Task: estimate the r2SCAN+rVV10 result for Pb3CdI8 [R-3m].
Answer: shear modulus 7 GPa and Young's modulus 19 GPa

Task: estimate the r2SCAN+D4 result for Sb2Te2S [R-3m, No. 166].
Answer: shear modulus 18 GPa and Young's modulus 45 GPa